Computed values

indium zinc oxide (amorphous, 1 In per 2 Zn), O atom (bonded to 4 Zn; 2.76 Å from the defect) at interstitial H (charge -1; as H on metal; nearest metals In at 1.8 Å, Zn at 1.9 Å, Zn at 2.1 Å, In at 2.9 Å and In at 2.9 Å) / LAK on r2SCAN geometries (remark: such values missed their lab check; a learned potential made the glass; usually not the lowest form at this charge) / ¹⁷O C_Q: -1.96 MHz
amorphous In-Zn oxide (In:Zn = 1:5), O atom (bonded to 1 In and 3 Zn; 3.15 Å from the defect) at an O vacancy (charge +2; the missing O was bonded to 4 Zn; nearest metals Zn at 2.0 Å, Zn at 2.1 Å, Zn at 2.3 Å, Zn at 2.5 Å and Zn at 3.3 Å) / r²SCAN (remark: such values missed their lab check; a learned potential made the glass; includes a lasting rearrangement of the glass) / ¹⁷O C_Q: -1.95 MHz / asymmetry parameter η of the electric field gradient tensor: 0.55